Simulation summary

HfBaSb2O8 (#164) by r²SCAN -> volume per atom 17.9 Å^3/atom
AuSrAs (#187) by r²SCAN -> ΔHf -1.04 eV per atom
ZrBaO3 (#140), (001) in-plane biaxial strain of +3% by r²SCAN (remark: doubtful) -> strain energy Es 26.81 meV/atom, mean in-plane stress σ∥ (positive = tensile) 9.119 GPa
Ga2In2STe3 (#156), (0001) in-plane biaxial strain of -3% by DFT-LDA -> volume per atom 28.2 Å^3/atom